First-principles data

compound & space group & case & method & remark & result \\
\hline
NH2⁻ formation from GeH2(NH2)2 by gas-phase DEA with loss of neutral GeH2(NH2) & - & - & B2GP-PLYP-D3(BJ)//ωB97X-D3(BJ) & not checked against measurements & thermodynamic threshold energy at 0 K 2.94 eV \\
aqueous-phase scission of the indium–phosphorus bond in In(OH)2(H2O)-PH2 (a molecular model for InP) by the OH⁻ ion & - & 3 additional explicit water molecules, 1 M etchant, hydrolysis & ωB97M-V/SMD//B3LYP-D4 & this method missed its lab check; the metal has fewer neighbors than in many solids, so may react far more easily than its film; the metal may hold too few waters; ωB97M-V's barriers on metals are below measured ones & gas-phase ΔE_el part of the activation Gibbs energy at 25 °C 135.9 kJ/mol; implicit solvation contribution to the free energy barrier at 25 °C -11.2 kJ/mol; ΔZPE‡ at 25 °C -7.1 kJ/mol; thermal contribution to the activation enthalpy (excluding zero-point energy) at 25 °C 1.0 kJ/mol; entropic component of the activation free energy (−TΔS, 25 °C) -2.8 kJ/mol \\
amorphous phase of In-Ga-Zn-O with 2:1:2 cation stoichiometry & - & O atom (bonded to 1 In, 1 Ga and 1 Zn; 3.24 Å from the defect) at an O vacancy holding one H (charge -1; as H on metal; the missing O was bonded to 2 In, 1 Ga and 1 Zn; nearest metals Zn at 1.9 Å, In at 2.0 Å, In at 2.5 Å, Ga at 2.6 Å and Zn at 3.2 Å) & LAK on r2SCAN geometries & such values missed their lab check; a learned potential made the glass; metals trap two of the electrons, and in HSE06 such forms are almost never as stable as charge +1 & nuclear quadrupole coupling constant C_Q of ¹⁷O 3.03 MHz \\
indium gallium zinc oxide (ZnInGaO4) & R3m & Be_Zn, direction-averaged, ordered cell, neutral charge state, n_def = 1×10^20 cm^-3 & r2SCAN + T-matrix and Boltzmann transport & this method missed its lab check; the real, disordered material conducts heat much less well; probably a little high, from the phonon mesh & loss of lattice thermal conductivity (LTC) at 300 K 10 %; excess thermal resistivity at 300 K 4.5 m K/kW \\
rutile-phase TiO2 & - & (110) film clamped to the lattice of WO2, space group Imma, the ideal rutile cell's axes a ≤ b & PBEsol & not checked against measurements & length of lattice vector a 4.766 angstrom; lattice parameter b 4.766 angstrom; c-axis length 2.769 angstrom; V/f.u. 31.40 Å³; maximum absolute deviation of the lattice angles α, β, γ from 90° 3.0 degrees \\
gaseous GaF3(NCMe) & - & name: (acetonitrile)trifluorogallium & PBE0-D3(BJ)//ωB97X-D3(BJ) & not checked against measurements & vertical ionization energy 12.46 eV; adiabatic ionisation energy 11.54 eV; adiabatic electron affinity E_ea 1.23 eV; negative-ion vertical detachment energy 3.05 eV \\
Si(110), with one H on each top Si atom & - & etch step (*Si)(*SiH)2SiH + CF2(g) → (*SiH)2SiH-CF2-*Si (CF2 inserting into the Si-Si back bond), 1.25 nm² cell & RPBE//r2SCAN+rVV10 & not checked against measurements & E_ads = E(surface + reactant) − E(surface) − E(reactant) 0.09 eV; energy change on forming the product from the separated reactants -0.28 eV \\
an isolated pair of neutral Sc and Pt atoms & - & lowest electronic state found, spin-unrestricted & scalar-relativistic r2SCAN & - & ⟨S²⟩(R = 0.3 Å) 8.76; ⟨S²⟩(R = 0.35 Å) 0.76; ⟨S²⟩(R = 0.4 Å) 0.75; ⟨S²⟩(R = 0.45 Å) 0.76; ⟨S²⟩(R = 0.5 Å) 3.76; ⟨S²⟩(R = 0.6 Å) 3.76 \\
thermal ALD of RhAl on Al/Rh-terminated RhAl(110) from RhCp(CO)2, then Al(CH3)2Cl, then H2 & - & doses: 10 Pa for 2 s then 100 Pa for 10 s then 100 Pa for 10 s, with 5 s purges & a mean-field microkinetic model on rev-vdW-DF2 (worse than guessing on published processes) & this model missed its lab check; the model has no sink for the precursor's carbon, so any that stays limits growth; no sign that the precursor is stable; the precursor may go on decomposing, so the real window may end far lower; the film may be impure; by-products leave only because the model's crowding weakens their binding & highest temperature of the ALD window, scanned from 50 to 400 °C 400 °C \\
gas-phase reaction VMeCl3 → VCl3 + Me & - & - & a collision-limit estimate on ωB97M(2)//PBE0-D3(BJ) & not checked against measurements & upper limit of log10 k∞ (k∞ in s⁻¹) at 200 °C -3.0; upper limit of log10 k∞ (k∞ in s⁻¹) at 300 °C 0.6; upper limit of log10 k∞ (k∞ in s⁻¹) at 400 °C 3.1 \\
the reaction cyclo[CCCH2CHCCCHCH2]* → CCHCH2CCCH2CHC* on Ir(211) & - & - & harmonic transition-state theory on r2SCAN+rVV10//rev-vdW-DF2 & the same calculation in rev-vdW-DF2 missed its lab check on barriers & log10 k_fwd (s⁻¹) at 200 °C 4.2; log10 k_fwd (s⁻¹) at 300 °C 5.8; log10 k_fwd (s⁻¹) at 400 °C 7.0; common logarithm of the rate constant of the back reaction in s⁻¹ at 300 °C 2.3 \\
cyclo[CCH(O)CH2CH2CCHCH2CH2]* on Ru(0001) & - & - & optB88-vdW//rev-vdW-DF2 & the same calculation in rev-vdW-DF2 missed its lab check & reaction energy to form it from the gases H2O, CH4 and H2 6.84 eV \\